Formula & System & Theory & Remark & Result \\
\hline
Rh(C2H4) adsorbed on Rh(211) & - & rev-vdW-DF2 & this method missed its lab check & reaction energy of formation from solid rhodium, gaseous CH₄ and gaseous H₂ 1.18 eV \\
oxygen vacancy (V_O) in a-InGaZnO₄ & 7-site average, 2 Ga + 1 Zn around O, EF = E_CBM, chemical potential from ½O₂ & HSE & a learned potential made the glass; not checked against measurements; some of its traps are shallow in r2SCAN, and may ionise in a larger cell & E_form, charge state 0 3.65 eV \\
atomic N adsorbed on Ru(0001) precovered with 1.3 PhEt per nm² & 1.59 nm² cell, PhEt: ethylbenzene & rev-vdW-DF2 & this method missed its lab check on clean surfaces & E_f (vs. NH₃(g), H₂(g)) -0.39 eV \\
cyclo-C(CCH)CCHCHCHCH adsorption structure on Mo(110) & - & r2SCAN+rVV10//rev-vdW-DF2 & the same calculation in rev-vdW-DF2 missed its lab check & E_f (vs. CH₄(g), H₂(g)) 7.16 eV \\
CH₃CHCHCH₂ adsorbed on the Ir (211) facet & - & r2SCAN+rVV10//rev-vdW-DF2 & the same calculation in rev-vdW-DF2 missed its lab check & E_f (vs. CH₄(g), H₂(g)) 1.35 eV \\